Calculated properties

formula, symmetry, case, theory, remark, result
CuPt-ordered InGaSb2, R3m, "(11-20) surface, 6.7 Å film", PBEsol, doubtful, density of states within about 0.2 eV of the Fermi level 0.071 states/eV per atom
PdNiGeSi, P21, "(001) surface, 5.6 Å film", r2SCAN+rVV10, -, density of states within about 0.2 eV of the Fermi level 0.397 states/eV per atom
rutile VO2 (0 0 1), -, film thickness 7.0 Å, PBEsol, -, density of states within about 0.2 eV of the Fermi level 0.472 states/eV per atom; spin polarisation near the Fermi level 81.02 %; largest spin moment on one atom 0.679 μB
AuAsTe2 (11-20), P3m1, film thickness 9.4 Å, PBEsol, doubtful, density of states within about 0.2 eV of the Fermi level 0.125 states/eV per atom
S (0 0 1), Pm-3m, film thickness 15.2 Å, PBEsol, "doubtful: the cells may differ in a second way, such as a distortion that only some of them made, so their differences needn't come from the stated change", density of states within about 0.2 eV of the Fermi level 0.457 states/eV per atom
Hf2NbN3, Immm, "(001) surface, 4.7 Å film", PBEsol, -, density of states within about 0.2 eV of the Fermi level 0.663 states/eV per atom
MnZn (1 1 0), Pm-3m, film thickness 8.3 Å, PBEsol, -, density of states within about 0.2 eV of the Fermi level 0.906 states/eV per atom; largest spin moment on one atom 3.278 μB
rutile MoO2, P42/mnm, -, PBEsol, -, density of states within about 0.2 eV of the Fermi level 0.521 states/eV per atom; spin polarisation near the Fermi level 32.36 %; largest spin moment on one atom 1.033 μB
Ni2TlSe2, I4/mmm, -, r2SCAN, -, density of states within about 0.2 eV of the Fermi level 0.915 states/eV per atom
Au3Cd2 (0 0 1), C2/m, film thickness 14.2 Å, revPBE, -, density of states within about 0.2 eV of the Fermi level 0.254 states/eV per atom
CoNiGeSi (0 0 1), P21/m, film thickness 5.9 Å, PBE, -, density of states within about 0.2 eV of the Fermi level 0.681 states/eV per atom
Ag2In (11-20), R3m, film thickness 9.1 Å, PBE, doubtful, density of states within about 0.2 eV of the Fermi level 0.347 states/eV per atom